Compound & System & Theory & ¹¹⁵In nuclear quadrupole coupling constant [MHz] & Voronoi atomic spin population ρ [electrons] \\
\hline
bixbyite indium(III) oxide & Al–Mo defect pair ($\mathrm{Al_{In}}$–$\mathrm{Mo_{In}}$), charge +2, spin 1/2, on the In site with 6 O at a mean 2.18 Å and the In site with 6 O at a mean 2.19 Å, about C1 symmetry, nucleus: In with 6 O at 2.15 to 2.42 Å, 3.43 Å from the atom with the most spin & PBEsol on HSE06 geometries & 208 & 0.002 \\